Calculated properties

OsHBr2Cl4 (space group C2/m), -1% (100) biaxial strain
functional: HSE06+D3
lattice parameter along the a axis: 6.715 Å
cell parameter along the b axis: 10.92 Å
lattice parameter c: 6.351 Å
volumetric mass density: 3.837 g/cm3
nearest-neighbor distance averaged over all atoms: 2.054 Å
shortest bond length from Cl to its first coordination sphere: 2.270 Å

SrAg3Al2 (space group P6/mmm)
functional: r2SCAN meta-GGA
lattice parameter along the a axis: 5.792 Å
lattice parameter c: 4.266 Å
volumetric mass density: 6.233 g/cm3
nearest-neighbor distance averaged over all atoms: 2.816 Å
shortest bond length from Ag to its first coordination sphere: 2.710 Å
longest Ag–X distance (X = first-shell neighbor): 2.896 Å

Pb5S2Se2Te (space group R3m)
functional: r2SCAN meta-GGA
lattice parameter along the a axis: 4.361 Å
lattice parameter c: 53.35 Å
volumetric mass density: 7.856 g/cm3
nearest-neighbor distance averaged over all atoms: 3.059 Å

ZrMo3S8 (space group Imm2)
functional: r2SCAN+D3(BJ)
lattice parameter along the a axis: 3.253 Å
cell parameter along the b axis: 24.43 Å
lattice parameter c: 5.677 Å
volumetric mass density: 4.679 g/cm3
nearest-neighbor distance averaged over all atoms: 2.425 Å
shortest bond length from S to its first coordination sphere: 2.410 Å